Simulation summary

formula & space group & system & theory & remark & highest Γ-point phonon frequency [1/cm] \\
\hline
W3TiSe4Te4 & Pmm2 & - & r2SCAN+rVV10 & without LO-TO splitting & 303 \\
HfSnO$_{4}$ & #65 & at 6 GPa & r²SCAN & without LO-TO splitting & 817 \\